{"compound": "Zr4Ir4Si3Ge", "space_group": "Pm, #6", "system": "uniaxial [100] strain of -4.5%", "method": "r²SCAN", "V/N [Å3/atom]": 15.9}
{"compound": "Co2PdSiO4", "space_group": "Fmm2, #42", "system": "-1.5% biaxial strain parallel to (001)", "method": "r²SCAN", "magnetic moment per atom [Bohr magnetons per atom]": 0.75}
{"compound": "HfSSe", "space_group": "P63mc, #186", "method": "r2SCAN+rVV10", "length of lattice vector a [Å]": 3.687, "c-axis length [Å]": 12.22, "D_calc [g/cm³]": 6.683, "nearest-neighbor distance averaged over all atoms [Å]": 2.580, "shortest bond length from Se to its first coordination sphere [Å]": 2.666, "longest center-to-vertex distance in the Se coordination polyhedron [Å]": 2.666}
{"compound": "Sc6P4SeS", "space_group": "C2, #5", "system": "at the lattice parameters of Sc6As4SeS", "method": "PBEsol", "electronic DOS in a window of about ±0.4 eV centered on the Fermi energy [states/eV per atom]": 0.325}
{"compound": "Mn2AlGa", "space_group": "P4/mmm", "method": "HISS", "remark": "doubtful", "B0 [GPa]": 73}
{"compound": "tetradymite-type Bi2Te2Se", "space_group": "R-3m, #166", "system": "uniaxial [1-100] strain of -0.75%", "method": "MACE-MPA-0+D3(BJ) (machine-learned potential)", "V/N [Å3/atom]": 32.0}
{"compound": "NbVF6", "space_group": "Fm-3m", "method": "SCAN", "remark": "not the ground state", "magnetic moment per atom [Bohr magnetons per atom]": 0.24}
{"compound": "BaPdCuGa", "space_group": "R3m", "method": "PBEsol", "V/N [Å3/atom]": 22.6}